Chlorine diffusing interstitially in Ag (silver) (space group Fm$\bar{3}$m) was studied in r²SCAN+rVV10 on rescaled r²SCAN geometries (remark: not checked against measurements), where its migration barrier for 3D diffusion without ZPE correction equals 0.30 eV and its energy barrier to diffusion in 3D with zero-point vibrational energy from r2SCAN equals 0.29 eV. Within PBE0-D3(BJ)//ωB97X-D3(BJ), the gas-phase reaction of Rh(Me-amd)(CO)$_{2}$ with CH$_{3}$CH$_{2}$I by oxidative addition to form Rh(Me-amd)(C$_{2}$H$_{5}$)I(CO)$_{2}$ (Me-amd: N,N'-dimethylacetamidinate) (remark: the same calculation in ωB97M-V missed its lab check on transition metals' reaction enthalpies; a species has a lower, rearranged form; the path may end in a higher isomer of the product) is found to have a molar reaction enthalpy Δ$_{r}$H at T = 298 K of -50.9 kJ mol⁻¹. Within HSE06 on r²SCAN geometries, a Zn atom (bonded to 5 O; to 6 O without the defect; 2.33 Å from the defect) at an O vacancy (charge 0; the missing O was bonded to 4 Zn; nearest metals Zn at 1.4 Å, Zn at 1.6 Å, Zn at 1.7 Å, Zn at 2.3 Å and Zn at 3.1 Å) in amorphous indium zinc oxide with an atomic In:Zn ratio of 1:2 (remark: such values missed their lab check; a learned potential made the glass; the sign means little, as η is near 1) is found to have a zinc-67 quadrupolar coupling C_Q of -15.6 MHz. The reaction Ga* + PMe3(g) → Ga(PMe3)* at a top Ga atom (originally bonded to 5 F) on amorphous GaF$_{3}$ (a-GaF$_{3}$) (surface unit cell of 1.39 nm²) was studied in rev-vdW-DF2//r²SCAN+rVV10 (remark: not checked against measurements; a state may be metastable; one site of one small amorphous model), where its ligand uptake energy (negative = exothermic) equals -1.77 eV. Within HSE06 on r²SCAN geometries, an O atom (bonded to 2 In and 1 Ga; to 3 In and 1 Ga without the defect; 3.72 Å from the defect) at interstitial H (charge +1; as a hydroxyl; nearest metals In at 2.6 Å, Ga at 2.6 Å, In at 2.7 Å, In at 2.8 Å and In at 3.5 Å) in amorphous indium gallium oxide with an atomic In:Ga ratio of 2:1 (remark: such values missed their lab check; a learned potential made the glass) is found to have a ¹⁷O C_Q of 4.34 MHz. A titanium interstitial defect in Ge (germanium) (at the measured lattice, charge +2, spin 1, about C3v symmetry, nucleus: Ti with 10 Ge at 2.57 to 2.93 Å, part of the defect and with the most spin) was studied in PBEsol on HSE06 geometries (remark: transition-metal guests' couplings missed their lab check; the orbital term is left out, and may be large), where its ⁴⁷Ti anisotropic hyperfine coupling b (A∥ = a + 2b) equals 1.88 MHz. polar orthorhombic (Pca21) HfO$_{2}$ with Mg on 6.25% of the cation sites and compensating vacancies on 3.12% of the O sites (+2% biaxially strained (111) film, disorder represented by a single Hf$_{30}$Mg$_{2}$O$_{62}$ SQS, concerted polarization flip along the tetragonal pathway) was studied in r²SCAN+rVV10 (remark: the tetragonal structure is distorted), where its cell volume per cation at the saddle point equals 33.55 Å³ and its calculated VBM–CBM gap (at the transition state) equals 4.64 eV. Interstitial O in rock-salt PbSe (space group Fm-3m) was studied in r²SCAN+rVV10, where its Q$_{Bader}$(O), q = 0 equals -1.10 e and its Q$_{Bader}$(O), q = -2 equals -1.23 e.